DFT results

Within r²SCAN+rVV10, AsH3 on an unsupported h-BN monolayer (coverage 0.74 per nm², intact) is found to have a shortest nonbonded distance from adsorbate As to surface N of 3.40 Å and a largest change in As-H bond length on adsorption of 0.002 Å.